LAK with a full core hole on r²SCAN geometries gives an O atom (neighbours Ga at 1.77 Å (which has 4 O), Zn at 1.94 Å (4 O), In at 2.15 Å (5 O); 1.8 Å from the defect) at an O vacancy (charge +2; the missing O was bonded to 1 In, 1 Ga and 1 Zn; nearest metals Ga at 2.2 Å, In at 2.3 Å, Zn at 2.3 Å, Zn at 2.7 Å and Zn at 3.2 Å) in InGaZnO4 (amorphous, quench rate = 3 K/ps) (remark: such values missed their lab check; a learned potential made the glass) a shift in the O K-edge absorption threshold with respect to the same atom without the defect of -0.15 eV and a defect-induced shift of the same atom's O K-edge absorption centroid of 0.22 eV.